DFT results

## ordered W₀.₅Mo₀.₅N (P6₃/mmc, no. 194), O incorporated on the N sublattice, 6.25% O
DFT-PBEsol results
density of electronic states g(E) within roughly 0.4 eV on either side of the Fermi level: 0.407 states/eV per atom

## SnPtSe₄ (P2/m, no. 10)
DFT-PBEsol results
density of electronic states g(E) within roughly 0.4 eV on either side of the Fermi level: 0.147 states/eV per atom

## sodium iron arsenide (NaFeAs) (P4/nmm, no. 129), neutral Na on the As site, 24-atom cell
r²SCAN+rVV10 results
density of electronic states g(E) within roughly 0.4 eV on either side of the Fermi level: 0.571 states/eV per atom
spin polarization near EF: -31.24 %
cell spin magnetic moment: 22.38 μ_B
maximum local spin moment: 2.855 μ_B

## TiSiGe (P2/c)
DFT-PBE results
density of electronic states g(E) within roughly 0.4 eV on either side of the Fermi level: 0.351 states/eV per atom

## SnGe6Si3 (R3m), Bi substituting for Ge (site 3 of 6), 1 in 18
DFT-r2SCAN results
density of electronic states g(E) within roughly 0.4 eV on either side of the Fermi level: 0.145 states/eV per atom

## Si₇C₃ (Cm, no. 8), neutral C vacancy (site 3 of 3), 30-atom cell
DFT-PBE results
density of electronic states g(E) within roughly 0.4 eV on either side of the Fermi level: 0.196 states/eV per atom

## TiTa3Al2C2 (P3m1), Ge substituting for C (next to 6 Ta), 1 in 8
DFT-r2SCAN results
density of electronic states g(E) within roughly 0.4 eV on either side of the Fermi level: 0.355 states/eV per atom

## CaZrPt₆ (P4/mmm, no. 123), neutral Pt vacancy (next to 8 Pt and 4 Zr), 32-atom cell
DFT-PBE results
remark: doubtful
density of electronic states g(E) within roughly 0.4 eV on either side of the Fermi level: 0.613 states/eV per atom

## Ti₄C₃N (Pm-3m, no. 221), S incorporated on the N sublattice, 1 in 4
DFT-r2SCAN results
density of electronic states g(E) within roughly 0.4 eV on either side of the Fermi level: 0.253 states/eV per atom

## PtInAl (I-4m2, no. 119), under +3.6% of biaxial strain in the (001) plane
SCAN results
density of electronic states g(E) within roughly 0.4 eV on either side of the Fermi level: 0.373 states/eV per atom

## tetragonal zirconium trialuminide
DFT-r2SCAN results
density of electronic states g(E) within roughly 0.4 eV on either side of the Fermi level: 0.254 states/eV per atom

## Nb4C2PS (P-6m2), neutral C vacancy, under +2.4% of biaxial strain in the (0001) plane, 32-atom cell
DFT (LDA) results
density of electronic states g(E) within roughly 0.4 eV on either side of the Fermi level: 0.395 states/eV per atom